{"formula": "Sc4SiTe3", "sg": "P2/c", "xc": "r²SCAN", "product of λ and the phonons' mean square energy in r2SCAN [meV²]": 99, "logarithmic mean energy of the phonons that couple [meV]": 17.5}